At the PBE0-D3(BJ) on r²SCAN+rVV10 geometries level, the reaction Zn-O + H2O → Zn-OH + H-O of one molecule with one Zn-O bond in Zn$_2$SiO$_4$ with an amorphous structure (one 1.88 Å bond chosen for a low-energy saddle point, first coordination shell 5 O around the attacked Zn and 1 Si + 1 Zn around the leaving O, whose bond angle is 145°) (remark: the same calculation in r2SCAN+rVV10 missed its lab check on reaction energies; a learned potential made the glass; other bonds change too; the search is unsure in glasses with a metal; the molecule falls apart with no barrier; includes a lasting rearrangement of the glass; includes a settling of the glass itself) shows a ΔE$_{rxn}$ (vs. free molecule + empty glass, negative = favourable) of -1.08 eV.